Simulation summary

Crystal, Symmetry, System, Method, Partial charge on gold from Bader analysis [e], Magnetic moment on the Au atom [μ_B], Defect relaxation volume [Å3], Minimum Au-Rh distance [Å], Minimum Au-Al distance [Å]
RhAl, Pm-3m, Au on Al's site, DFT (r2SCAN), -0.57, 0, 5.9, 2.68, 2.95